First-principles data

crystal; space group; system; theory; remark; result
Ca2TiO4; P4122; +1% uniaxial strain along [001]; DFT (PBEsol); -; mean electron mass 1.32 m_e
ErSeBr; Pmmn; -; rVV10; "not the ground state; doubtful"; "lattice constant a 4.151 Å; lattice constant c 7.824 Å"